Relaxed structures from a DFT study of these cases:
- MoCl5 adsorbed on a full inhibitor layer of diethyl sulfide (bound by Et2S → C2H5S* + C2H5*; 2.2 per nm²) on bare TiN(100)
- the reaction [C2H5S]* + MoCl5 → Cl* + [C2H5S]MoCl4* at a full inhibitor layer of diethyl sulfide (bound by Et2S → C2H5S* + C2H5*; 2.2 per nm²) on bare TiN(100)
- MoCl5 adsorbed on a full inhibitor layer of diethyl sulfide (bound by Et2S → C2H5S* + C2H5*; 2.2 per nm²), less one molecule per cell, on bare TiN(100)
- the reaction [C2H5S]* + MoCl5 → Cl* + [C2H5S]MoCl4* at a full inhibitor layer of diethyl sulfide (bound by Et2S → C2H5S* + C2H5*; 2.2 per nm²), less one molecule per cell, on bare TiN(100)

They can include metastable forms and reference structures, such as a clean host or a free molecule. Learned potentials proposed many of the starting structures, and made any amorphous part.

A slab (C16Cl5H40MoN80S4Ti80, net moment 2.3 μB), relaxed in r2SCAN+rVV10 with the first 80 atoms held:
226
Lattice="13.3585 0 0 0 13.3585 0 0 0 27.5" pbc="T T F"
N 0 0 6
N 6.679 0 6
Ti 4.676 0.668 6
Ti 11.355 0.668 6
N 2.672 1.336 6
N 9.351 1.336 6
Ti 0.668 2.004 6
Ti 7.347 2.004 6
N 5.343 2.672 6
N 12.023 2.672 6
Ti 3.34 3.34 6
Ti 10.019 3.34 6
N 1.336 4.008 6
N 8.015 4.008 6
Ti 6.011 4.676 6
Ti 12.691 4.676 6
N 4.008 5.343 6
N 10.687 5.343 6
Ti 2.004 6.011 6
Ti 8.683 6.011 6
N 0 6.679 6
N 6.679 6.679 6
Ti 4.676 7.347 6
Ti 11.355 7.347 6
N 2.672 8.015 6
N 9.351 8.015 6
Ti 0.668 8.683 6
Ti 7.347 8.683 6
N 5.343 9.351 6
N 12.023 9.351 6
Ti 3.34 10.019 6
Ti 10.019 10.019 6
N 1.336 10.687 6
N 8.015 10.687 6
Ti 6.011 11.355 6
Ti 12.691 11.355 6
N 4.008 12.023 6
N 10.687 12.023 6
Ti 2.004 12.691 6
Ti 8.683 12.691 6
Ti 0 0 8.112
Ti 6.679 0 8.112
N 4.676 0.668 8.112
N 11.355 0.668 8.112
Ti 2.672 1.336 8.112
Ti 9.351 1.336 8.112
N 0.668 2.004 8.112
N 7.347 2.004 8.112
Ti 5.343 2.672 8.112
Ti 12.023 2.672 8.112
N 3.34 3.34 8.112
N 10.019 3.34 8.112
Ti 1.336 4.008 8.112
Ti 8.015 4.008 8.112
N 6.011 4.676 8.112
N 12.691 4.676 8.112
Ti 4.008 5.343 8.112
Ti 10.687 5.343 8.112
N 2.004 6.011 8.112
N 8.683 6.011 8.112
Ti 0 6.679 8.112
Ti 6.679 6.679 8.112
N 4.676 7.347 8.112
N 11.355 7.347 8.112
Ti 2.672 8.015 8.112
Ti 9.351 8.015 8.112
N 0.668 8.683 8.112
N 7.347 8.683 8.112
Ti 5.343 9.351 8.112
Ti 12.023 9.351 8.112
N 3.34 10.019 8.112
N 10.019 10.019 8.112
Ti 1.336 10.687 8.112
Ti 8.015 10.687 8.112
N 6.011 11.355 8.112
N 12.691 11.355 8.112
Ti 4.008 12.023 8.112
Ti 10.687 12.023 8.112
N 2.004 12.691 8.112
N 8.683 12.691 8.112
N 6.675 -0.001 10.239
Ti 4.696 0.617 10.219
Ti 11.35 0.682 10.218
N 2.683 1.333 10.243
N 9.344 1.335 10.248
Ti 0.659 1.995 10.203
Ti 7.34 1.993 10.22
N 5.345 2.669 10.246
Ti 3.357 3.358 10.226
Ti 10.029 3.366 10.237
N 1.336 4.016 10.243
Ti 6.021 4.708 10.229
Ti 12.654 4.662 10.23
N 10.693 5.345 10.243
Ti 2.035 6.035 10.227
Ti 8.71 5.987 10.233
N 0.005 6.671 10.248
Ti 4.651 7.335 10.242
Ti 11.355 7.339 10.239
N 2.676 8.024 10.243
N 9.35 8.008 10.246
Ti 0.687 8.679 10.231
Ti 7.345 8.692 10.237
Ti 3.333 10.024 10.245
Ti 10.004 10.013 10.224
Ti 6.013 11.371 10.24
Ti 12.693 11.356 10.21
N 4.001 12.015 10.247
N 10.672 12.024 10.24
Ti 2.008 12.675 10.236
Ti 8.625 12.664 10.218
N 13.355 0.005 10.261
N 12.019 2.665 10.269
N 8.015 4.002 10.26
N 4.015 5.343 10.252
N 6.686 6.688 10.267
N 12.023 9.347 10.268
N 5.339 9.352 10.262
N 1.329 10.684 10.269
N 8.006 10.678 10.257
Ti 2.684 1.327 12.244
N 0.728 2.033 12.23
Ti 5.346 2.685 12.239
Ti 1.358 4.001 12.226
Ti 13.353 6.672 12.244
Ti 9.369 8.007 12.245
Ti 10.676 12.015 12.222
N 11.285 0.634 12.272
N 4.681 0.669 12.326
Ti 9.332 1.329 12.251
N 7.341 2 12.264
N 3.336 3.315 12.327
N 6.023 4.682 12.295
N 12.704 4.652 12.337
N 8.711 6.002 12.324
N 4.676 7.356 12.339
N 0.687 8.64 12.293
N 7.347 8.674 12.288
Ti 5.335 9.344 12.276
N 3.326 10.042 12.319
N 10.023 10.01 12.341
Ti 1.278 10.688 12.323
N 12.665 11.42 12.25
N 1.97 12.699 12.337
N 8.674 12.679 12.299
Ti 13.339 0.048 12.373
Ti 12.034 2.632 12.379
N 10.03 3.319 12.384
Ti 8.004 4.013 12.38
Ti 4.026 5.334 12.399
N 1.999 6.006 12.373
Ti 6.689 6.68 12.371
N 11.372 7.363 12.366
Ti 12.03 9.372 12.411
N 5.997 11.357 12.381
Ti 6.669 0.004 12.526
Ti 2.665 8.01 12.547
Ti 8.023 10.659 12.544
Ti 3.982 12.017 12.542
Ti 10.696 5.314 12.566
H 8.906 1.389 14.465
S 12.952 1.463 14.513
H 4.623 9.671 14.503
C 6.953 0.372 14.601
H 2.435 0.736 14.552
C 2.813 8.431 14.618
S 12.799 10.209 14.599
C 3.694 12.301 14.64
H 2.001 4.168 14.712
C 10.91 5.475 14.668
H 12.997 6.173 14.739
Cl 7.727 3.756 14.773
S 4.222 5.012 14.837
Cl 6.955 6.923 14.786
H 2.053 9.199 14.805
H 4.159 1.048 14.95
H 6.336 1.238 14.871
H 10.384 6.404 14.934
H 10.025 9.242 14.886
S 7.986 10.539 14.87
H 2.9 11.596 14.924
H 8.956 13.036 15.001
H 11.128 0.013 15.097
C 3.329 0.35 15.084
C 8.38 0.602 15.051
H 10.311 4.667 15.106
H 2.5 7.518 15.145
C 4.167 8.876 15.128
H 4.607 11.965 15.145
H 6.54 12.864 15.13
H 12.775 4.477 15.159
C 12.315 5.466 15.247
H 4.861 8.045 15.187
H 0.291 8.096 15.346
C 2.762 4.135 15.506
C 9.232 9.426 15.619
C 11.721 0.745 15.652
H 3.052 3.093 15.654
H 8.729 8.486 15.848
C 13 8.847 15.797
H 12.02 8.388 15.945
H 11.052 1.548 15.967
H 3.037 0.413 16.139
H 8.447 0.996 16.072
H 4.128 9.33 16.125
Mo 6.211 5.087 16.329
H 12.34 5.752 16.305
H 13.068 12.65 16.512
H 1.934 5.785 16.64
H 10.384 10.948 16.641
C 12.407 0.095 16.841
C 2.21 4.739 16.779
C 9.803 10.055 16.878
H 1.213 9.783 16.951
H 1.321 4.18 17.08
C 0.227 9.342 17.107
Cl 5.499 3.079 17.259
H 12.997 0.824 17.398
H 10.453 9.342 17.39
H 11.661 13.03 17.517
H 2.945 4.685 17.581
Cl 8.17 5.333 17.578
H 12.942 10.095 17.565
H 9.004 10.332 17.566
Cl 5.11 6.549 17.739
H 0.335 8.511 17.808

A slab (C14ClH35N80S3Ti80), relaxed in r2SCAN+rVV10 with the first 80 atoms held:
213
Lattice="13.3585 0 0 0 13.3585 0 0 0 27.5" pbc="T T F"
N 0 0 6
N 6.679 0 6
Ti 4.676 0.668 6
Ti 11.355 0.668 6
N 2.672 1.336 6
N 9.351 1.336 6
Ti 0.668 2.004 6
Ti 7.347 2.004 6
N 5.343 2.672 6
N 12.023 2.672 6
Ti 3.34 3.34 6
Ti 10.019 3.34 6
N 1.336 4.008 6
N 8.015 4.008 6
Ti 6.011 4.676 6
Ti 12.691 4.676 6
N 4.008 5.343 6
N 10.687 5.343 6
Ti 2.004 6.011 6
Ti 8.683 6.011 6
N 0 6.679 6
N 6.679 6.679 6
Ti 4.676 7.347 6
Ti 11.355 7.347 6
N 2.672 8.015 6
N 9.351 8.015 6
Ti 0.668 8.683 6
Ti 7.347 8.683 6
N 5.343 9.351 6
N 12.023 9.351 6
Ti 3.34 10.019 6
Ti 10.019 10.019 6
N 1.336 10.687 6
N 8.015 10.687 6
Ti 6.011 11.355 6
Ti 12.691 11.355 6
N 4.008 12.023 6
N 10.687 12.023 6
Ti 2.004 12.691 6
Ti 8.683 12.691 6
Ti 0 0 8.112
Ti 6.679 0 8.112
N 4.676 0.668 8.112
N 11.355 0.668 8.112
Ti 2.672 1.336 8.112
Ti 9.351 1.336 8.112
N 0.668 2.004 8.112
N 7.347 2.004 8.112
Ti 5.343 2.672 8.112
Ti 12.023 2.672 8.112
N 3.34 3.34 8.112
N 10.019 3.34 8.112
Ti 1.336 4.008 8.112
Ti 8.015 4.008 8.112
N 6.011 4.676 8.112
N 12.691 4.676 8.112
Ti 4.008 5.343 8.112
Ti 10.687 5.343 8.112
N 2.004 6.011 8.112
N 8.683 6.011 8.112
Ti 0 6.679 8.112
Ti 6.679 6.679 8.112
N 4.676 7.347 8.112
N 11.355 7.347 8.112
Ti 2.672 8.015 8.112
Ti 9.351 8.015 8.112
N 0.668 8.683 8.112
N 7.347 8.683 8.112
Ti 5.343 9.351 8.112
Ti 12.023 9.351 8.112
N 3.34 10.019 8.112
N 10.019 10.019 8.112
Ti 1.336 10.687 8.112
Ti 8.015 10.687 8.112
N 6.011 11.355 8.112
N 12.691 11.355 8.112
Ti 4.008 12.023 8.112
Ti 10.687 12.023 8.112
N 2.004 12.691 8.112
N 8.683 12.691 8.112
Ti 4.694 0.617 10.214
Ti 11.349 0.678 10.216
N 2.678 1.332 10.241
N 9.344 1.336 10.246
Ti 0.651 1.997 10.207
Ti 7.334 1.975 10.212
N 5.343 2.669 10.236
Ti 3.343 3.334 10.229
Ti 10.047 3.365 10.236
N 1.334 4.017 10.246
N 8.02 4.003 10.24
Ti 6.022 4.712 10.209
Ti 12.659 4.665 10.237
N 4.009 5.344 10.24
N 10.691 5.346 10.242
Ti 2.019 6.046 10.219
Ti 8.712 6.014 10.227
N 0.001 6.673 10.248
Ti 11.356 7.341 10.247
Ti 4.665 7.354 10.236
N 2.679 8.025 10.24
Ti 0.682 8.68 10.223
Ti 3.338 10.018 10.244
Ti 10.011 10.006 10.219
Ti 6.008 11.373 10.241
Ti 12.688 11.352 10.223
N 4.001 12.015 10.248
N 10.673 12.023 10.242
Ti 2.014 12.687 10.233
Ti 8.63 12.664 10.223
N 6.676 13.356 10.245
N 13.355 0.001 10.261
N 12.022 2.665 10.272
N 6.686 6.686 10.273
N 9.352 8.014 10.252
Ti 7.344 8.682 10.254
N 12.025 9.347 10.258
N 5.345 9.357 10.261
N 1.333 10.689 10.257
N 8.006 10.674 10.264
Ti 2.68 1.336 12.247
Ti 9.33 1.335 12.245
N 0.726 2.036 12.241
Ti 5.34 2.681 12.216
Ti 1.356 4.007 12.229
Ti 8.016 4.017 12.227
Ti 4.015 5.343 12.237
Ti 13.356 6.679 12.244
Ti 10.678 12.014 12.227
N 11.283 0.635 12.266
N 4.677 0.671 12.322
N 7.341 2.031 12.299
N 6.006 4.648 12.3
N 8.698 6.003 12.308
N 4.677 7.338 12.33
Ti 9.361 8.012 12.266
N 0.694 8.654 12.29
N 7.341 8.667 12.348
Ti 5.343 9.336 12.281
N 3.329 10.035 12.327
N 10.033 10.011 12.294
Ti 1.303 10.693 12.277
N 12.676 11.4 12.318
N 1.975 12.699 12.329
N 8.67 12.688 12.319
Ti 13.34 0.032 12.365
Ti 12.036 2.626 12.376
N 3.347 3.34 12.389
N 10.019 3.32 12.378
N 12.7 4.664 12.383
N 2.007 6.01 12.374
N 11.369 7.351 12.377
Ti 12.036 9.383 12.428
N 5.996 11.36 12.375
Ti 6.669 0.01 12.506
Ti 6.683 6.649 12.457
Ti 2.668 8.009 12.534
Ti 8.021 10.69 12.502
Ti 3.989 12.022 12.532
Ti 10.694 5.314 12.562
S 12.947 1.354 14.521
H 8.676 1.701 14.517
H 4.561 9.705 14.542
C 6.912 0.396 14.608
H 2.344 0.642 14.582
C 2.89 8.291 14.636
H 9.997 8.971 14.604
C 3.701 12.287 14.639
C 10.501 5.333 14.687
S 12.602 9.834 14.732
Cl 6.728 6.282 14.779
H 8.369 8.197 14.771
H 4.055 1.061 14.902
H 6.182 1.167 14.888
H 9.596 4.757 14.92
H 10.241 6.372 14.933
H 0.196 7.639 14.858
H 2.086 8.994 14.897
S 8.261 10.596 14.852
H 2.943 11.548 14.934
H 9.008 13.342 14.92
H 5.014 8.053 15.04
H 11.138 13.193 14.968
C 3.273 0.318 15.084
C 8.303 0.804 15.056
H 2.654 7.343 15.139
C 4.238 8.813 15.11
C 9.042 8.974 15.149
H 4.633 11.992 15.137
H 6.615 12.835 15.127
H 12.6 5.362 15.306
H 11.858 3.78 15.383
H 11.872 7.646 15.403
C 11.665 4.844 15.541
C 12.819 8.182 15.472
C 11.718 0.529 15.585
H 11.029 1.292 15.956
H 3.023 0.381 16.15
H 8.36 1.095 16.112
H 4.228 9.164 16.149
H 13.084 12.397 16.349
H 11.482 4.985 16.614
C 9.309 8.742 16.626
C 12.388 13.147 16.728
H 9.743 7.75 16.779
C 13.298 8.255 16.91
H 0.894 8.777 16.978
H 10.003 9.491 17.009
H 8.382 8.796 17.197
H 0.068 7.248 17.317
H 11.636 12.632 17.331
H 12.936 0.479 17.37
H 12.572 8.784 17.529

A slab (C12Cl5H30MoN80S3Ti80, net moment 1 μB), relaxed in r2SCAN+rVV10 with the first 80 atoms held:
211
Lattice="13.3585 0 0 0 13.3585 0 0 0 25" pbc="T T F"
N 0 0 6
N 6.679 0 6
Ti 4.676 0.668 6
Ti 11.355 0.668 6
N 2.672 1.336 6
N 9.351 1.336 6
Ti 0.668 2.004 6
Ti 7.347 2.004 6
N 5.343 2.672 6
N 12.023 2.672 6
Ti 3.34 3.34 6
Ti 10.019 3.34 6
N 1.336 4.008 6
N 8.015 4.008 6
Ti 6.011 4.676 6
Ti 12.691 4.676 6
N 4.008 5.343 6
N 10.687 5.343 6
Ti 2.004 6.011 6
Ti 8.683 6.011 6
N 0 6.679 6
N 6.679 6.679 6
Ti 4.676 7.347 6
Ti 11.355 7.347 6
N 2.672 8.015 6
N 9.351 8.015 6
Ti 0.668 8.683 6
Ti 7.347 8.683 6
N 5.343 9.351 6
N 12.023 9.351 6
Ti 3.34 10.019 6
Ti 10.019 10.019 6
N 1.336 10.687 6
N 8.015 10.687 6
Ti 6.011 11.355 6
Ti 12.691 11.355 6
N 4.008 12.023 6
N 10.687 12.023 6
Ti 2.004 12.691 6
Ti 8.683 12.691 6
Ti 0 0 8.112
Ti 6.679 0 8.112
N 4.676 0.668 8.112
N 11.355 0.668 8.112
Ti 2.672 1.336 8.112
Ti 9.351 1.336 8.112
N 0.668 2.004 8.112
N 7.347 2.004 8.112
Ti 5.343 2.672 8.112
Ti 12.023 2.672 8.112
N 3.34 3.34 8.112
N 10.019 3.34 8.112
Ti 1.336 4.008 8.112
Ti 8.015 4.008 8.112
N 6.011 4.676 8.112
N 12.691 4.676 8.112
Ti 4.008 5.343 8.112
Ti 10.687 5.343 8.112
N 2.004 6.011 8.112
N 8.683 6.011 8.112
Ti 0 6.679 8.112
Ti 6.679 6.679 8.112
N 4.676 7.347 8.112
N 11.355 7.347 8.112
Ti 2.672 8.015 8.112
Ti 9.351 8.015 8.112
N 0.668 8.683 8.112
N 7.347 8.683 8.112
Ti 5.343 9.351 8.112
Ti 12.023 9.351 8.112
N 3.34 10.019 8.112
N 10.019 10.019 8.112
Ti 1.336 10.687 8.112
Ti 8.015 10.687 8.112
N 6.011 11.355 8.112
N 12.691 11.355 8.112
Ti 4.008 12.023 8.112
Ti 10.687 12.023 8.112
N 2.004 12.691 8.112
N 8.683 12.691 8.112
N 6.68 -0.001 10.239
Ti 4.715 0.671 10.212
Ti 11.362 0.653 10.228
N 2.675 1.332 10.224
Ti 0.641 1.997 10.188
Ti 7.316 1.976 10.216
Ti 3.36 3.338 10.195
Ti 10.052 3.362 10.222
N 1.332 4.02 10.231
N 8.022 4.003 10.249
Ti 6.008 4.697 10.222
Ti 12.651 4.675 10.216
N 10.687 5.343 10.243
Ti 2.043 6.047 10.221
Ti 8.714 6.027 10.229
N 0.002 6.678 10.244
Ti 11.339 7.335 10.231
Ti 4.668 7.352 10.242
N 2.67 8.014 10.246
Ti 0.677 8.687 10.229
Ti 3.35 9.968 10.223
Ti 10.001 10.006 10.23
N 1.341 10.685 10.243
Ti 6.029 11.37 10.234
Ti 12.677 11.364 10.197
N 4.003 12.018 10.245
Ti 1.982 12.69 10.229
Ti 8.658 12.681 10.225
N 13.355 0.003 10.263
N 9.348 1.337 10.252
N 5.345 2.682 10.26
N 12.02 2.661 10.264
N 4.014 5.342 10.27
N 6.684 6.686 10.281
N 9.344 8.016 10.268
N 5.35 9.354 10.282
N 12.021 9.351 10.278
N 8.01 10.678 10.267
N 10.676 12.015 10.269
Ti 7.336 8.679 10.379
Ti 2.666 1.327 12.202
Ti 9.344 1.316 12.236
N 0.722 2.026 12.213
N 3.27 3.306 12.217
Ti 1.337 4.014 12.202
Ti 8.033 4.004 12.229
Ti 13.354 6.691 12.23
Ti 1.342 10.695 12.247
N 12.736 11.389 12.203
Ti 3.993 12.041 12.226
N 11.298 0.624 12.294
N 4.652 0.678 12.35
N 7.343 2.027 12.332
N 6.058 4.676 12.257
N 12.716 4.665 12.332
N 8.708 5.984 12.336
N 11.396 7.339 12.335
N 0.647 8.691 12.331
N 3.313 10.028 12.317
N 9.999 10.004 12.264
N 5.995 11.391 12.321
N 8.685 12.72 12.317
Ti 13.346 0.032 12.379
Ti 12.045 2.634 12.372
Ti 5.328 2.704 12.367
N 10.027 3.312 12.355
Ti 4.018 5.285 12.368
N 2.004 5.988 12.359
Ti 6.669 6.654 12.43
N 4.654 7.335 12.352
Ti 9.402 7.986 12.404
N 7.344 8.686 12.418
Ti 5.292 9.366 12.425
Ti 12.024 9.399 12.372
Ti 8.023 10.736 12.406
Ti 10.728 11.997 12.376
N 2.005 12.697 12.397
Ti 6.633 0.052 12.544
Ti 2.648 7.973 12.541
Ti 10.72 5.283 12.557
S 12.933 1.56 14.51
S 4.702 3.886 14.541
S 11.857 10.973 14.542
H 2.868 2.289 14.598
C 2.305 7.99 14.646
Mo 7.375 8.731 14.611
C 6.577 0.376 14.652
H 1.776 4.57 14.72
C 10.918 4.945 14.662
H 11.685 4.175 14.808
Cl 6.544 6.478 14.821
Cl 9.646 7.924 14.784
Cl 5.14 9.627 14.821
Cl 8.2 10.983 14.776
H 8.743 0.279 14.934
H 5.771 1.08 14.886
H 9.198 3.651 14.938
H 1.554 7.225 14.887
H 0.873 9.598 14.927
H 8.057 1.917 14.98
H 2.561 10.139 14.953
H 11.335 5.872 15.079
H 3.253 7.634 15.072
H 6.285 12.762 15.068
H 11.024 0.259 15.154
C 1.886 9.326 15.24
C 7.881 0.873 15.259
C 3.249 3.069 15.275
H 8.882 5.342 15.338
C 9.635 4.556 15.38
C 11.596 1.053 15.641
C 2.146 4.053 15.617
H 10.939 1.916 15.779
H 10.188 10.019 16.037
H 1.3 3.546 16.083
H 3.6 2.551 16.17
C 11.1 10.589 16.163
H 2.517 4.835 16.281
H 1.873 9.319 16.336
H 7.888 0.84 16.355
H 9.796 4.329 16.441
H 12.343 8.876 16.604
H 10.828 11.552 16.6
H 12.811 13.07 16.819
C 12.165 0.579 16.967
Cl 7.422 8.75 16.985
C 12.082 9.841 17.046
H 13.005 10.403 17.194
H 12.752 1.365 17.443
H 11.358 0.297 17.649
H 11.629 9.652 18.021

A slab (C12Cl5H30MoN80S3Ti80, net moment 2.5 μB), relaxed in r2SCAN+rVV10 with the first 80 atoms held:
211
Lattice="13.3585 0 0 0 13.3585 0 0 0 25" pbc="T T F"
N 0 0 6
N 6.679 0 6
Ti 4.676 0.668 6
Ti 11.355 0.668 6
N 2.672 1.336 6
N 9.351 1.336 6
Ti 0.668 2.004 6
Ti 7.347 2.004 6
N 5.343 2.672 6
N 12.023 2.672 6
Ti 3.34 3.34 6
Ti 10.019 3.34 6
N 1.336 4.008 6
N 8.015 4.008 6
Ti 6.011 4.676 6
Ti 12.691 4.676 6
N 4.008 5.343 6
N 10.687 5.343 6
Ti 2.004 6.011 6
Ti 8.683 6.011 6
N 0 6.679 6
N 6.679 6.679 6
Ti 4.676 7.347 6
Ti 11.355 7.347 6
N 2.672 8.015 6
N 9.351 8.015 6
Ti 0.668 8.683 6
Ti 7.347 8.683 6
N 5.343 9.351 6
N 12.023 9.351 6
Ti 3.34 10.019 6
Ti 10.019 10.019 6
N 1.336 10.687 6
N 8.015 10.687 6
Ti 6.011 11.355 6
Ti 12.691 11.355 6
N 4.008 12.023 6
N 10.687 12.023 6
Ti 2.004 12.691 6
Ti 8.683 12.691 6
Ti 0 0 8.112
Ti 6.679 0 8.112
N 4.676 0.668 8.112
N 11.355 0.668 8.112
Ti 2.672 1.336 8.112
Ti 9.351 1.336 8.112
N 0.668 2.004 8.112
N 7.347 2.004 8.112
Ti 5.343 2.672 8.112
Ti 12.023 2.672 8.112
N 3.34 3.34 8.112
N 10.019 3.34 8.112
Ti 1.336 4.008 8.112
Ti 8.015 4.008 8.112
N 6.011 4.676 8.112
N 12.691 4.676 8.112
Ti 4.008 5.343 8.112
Ti 10.687 5.343 8.112
N 2.004 6.011 8.112
N 8.683 6.011 8.112
Ti 0 6.679 8.112
Ti 6.679 6.679 8.112
N 4.676 7.347 8.112
N 11.355 7.347 8.112
Ti 2.672 8.015 8.112
Ti 9.351 8.015 8.112
N 0.668 8.683 8.112
N 7.347 8.683 8.112
Ti 5.343 9.351 8.112
Ti 12.023 9.351 8.112
N 3.34 10.019 8.112
N 10.019 10.019 8.112
Ti 1.336 10.687 8.112
Ti 8.015 10.687 8.112
N 6.011 11.355 8.112
N 12.691 11.355 8.112
Ti 4.008 12.023 8.112
Ti 10.687 12.023 8.112
N 2.004 12.691 8.112
N 8.683 12.691 8.112
N 6.675 0.001 10.241
Ti 4.715 0.667 10.225
Ti 11.368 0.674 10.215
N 2.678 1.332 10.234
N 9.345 1.342 10.245
Ti 0.649 2.001 10.201
Ti 7.318 1.996 10.231
Ti 3.359 3.344 10.205
Ti 10.027 3.364 10.234
N 1.333 4.019 10.238
Ti 6.035 4.695 10.245
Ti 12.653 4.665 10.223
N 10.689 5.346 10.25
Ti 2.032 6.047 10.225
Ti 8.709 5.997 10.243
N 0.003 6.674 10.246
Ti 4.658 7.336 10.231
Ti 11.347 7.339 10.228
N 2.67 8.015 10.235
Ti 0.665 8.689 10.23
Ti 7.341 8.665 10.247
N 5.343 9.352 10.249
Ti 3.325 9.976 10.228
Ti 10.038 10.002 10.239
Ti 6.016 11.382 10.229
Ti 12.69 11.354 10.221
N 3.996 12.018 10.246
N 10.673 12.023 10.241
Ti 1.98 12.69 10.233
Ti 8.635 12.695 10.219
N 13.352 0.001 10.264
N 5.343 2.684 10.265
N 12.017 2.668 10.266
N 8.019 4.002 10.266
N 4.017 5.338 10.264
N 6.686 6.68 10.272
N 9.348 8.011 10.254
N 12.026 9.351 10.255
N 1.333 10.687 10.253
N 8.016 10.677 10.251
Ti 2.665 1.323 12.214
Ti 9.331 1.325 12.227
N 0.719 2.028 12.243
N 3.285 3.31 12.235
Ti 1.339 4.012 12.221
Ti 0.004 6.681 12.237
Ti 4 12.029 12.234
Ti 10.685 12.01 12.223
N 11.284 0.639 12.258
N 7.331 1.986 12.327
Ti 5.33 2.686 12.349
N 6.051 4.692 12.287
Ti 4.016 5.319 12.345
N 8.701 6.011 12.339
N 4.666 7.344 12.312
N 11.373 7.359 12.277
Ti 9.365 8.013 12.279
N 0.687 8.666 12.316
Ti 5.327 9.344 12.254
N 3.329 10.032 12.331
Ti 1.317 10.698 12.269
Ti 8.006 10.689 12.262
N 5.989 11.348 12.338
N 12.676 11.398 12.313
N 8.684 12.692 12.33
Ti 13.339 0.037 12.376
N 4.664 0.672 12.386
Ti 12.039 2.635 12.377
N 10.046 3.324 12.369
Ti 8.029 4.02 12.388
N 12.705 4.661 12.356
N 2.005 6.007 12.374
Ti 6.683 6.69 12.403
N 7.346 8.699 12.366
N 10.022 10.019 12.389
N 1.994 12.695 12.397
Ti 10.722 5.326 12.545
Ti 12.035 9.356 12.464
Ti 6.665 0.002 12.552
Ti 2.674 8.007 12.558
S 12.845 1.428 14.532
H 1.623 4.512 14.535
H 10.142 7.818 14.479
S 4.614 3.972 14.558
C 10.953 5.792 14.608
H 4.886 9.128 14.636
C 2.934 8.119 14.654
H 8.394 11.535 14.663
C 6.859 13.093 14.656
H 10.675 0.433 14.837
H 2.905 2.304 14.811
Cl 8.096 3.77 14.8
H 12.005 6.031 14.817
Cl 6.519 6.816 14.831
S 12.569 9.437 14.778
H 6.736 10.928 14.917
H 7.486 0.568 15.001
H 3.265 7.115 14.951
H 11.218 11.414 14.955
H 10.73 4.857 15.14
H 9.003 6.59 15.117
C 10.044 6.9 15.099
H 1.944 8.277 15.103
H 3.523 10.169 15.102
C 7.418 11.758 15.131
H 5.871 13.272 15.101
C 3.919 9.152 15.178
H 10.287 9.962 15.343
C 3.165 3.208 15.376
C 11.438 0.826 15.524
C 1.98 4.14 15.509
C 11.244 10.462 15.506
H 10.497 2.753 15.818
H 1.146 3.626 15.988
H 2.248 5.025 16.087
H 10.295 7.248 16.107
H 11.805 13.346 16.119
H 4.2 8.972 16.221
H 7.609 11.725 16.209
Mo 6.291 4.734 16.281
C 10.861 1.914 16.411
H 3.525 2.885 16.354
H 10.018 1.53 16.989
C 11.479 10.712 16.985
H 11.612 2.288 17.108
H 12.439 11.201 17.154
Cl 6.065 2.64 17.271
Cl 4.558 5.773 17.436
H 10.687 11.344 17.394
H 11.48 9.771 17.535
Cl 7.971 5.494 17.695
